Simulation summary

* LiAsTeS (No. 11): HSE06 theoretical bandgap 0.41 eV
* Fe<sub>2</sub>W<sub>3</sub>O<sub>12</sub> (No. 6): r²SCAN+U theoretical bandgap 2.83 eV
* SrAlF5 (P21/m): r2SCAN theoretical bandgap 7.79 eV
* BaCaLaRuO<sub>6</sub> (No. 4): r2SCAN theoretical bandgap 1.70 eV
* LiNbN<sub>2</sub> (No. 109): HSE06 theoretical bandgap 1.84 eV
* KSi<sub>3</sub>AsSe<sub>5</sub> (No. 1): HSE06 theoretical bandgap 2.50 eV
* RbOH·2H<sub>2</sub>O (No. 107): PBEsol theoretical bandgap 4.81 eV
* ScO(OH) (Cmc21): HSE06 theoretical bandgap 6.32 eV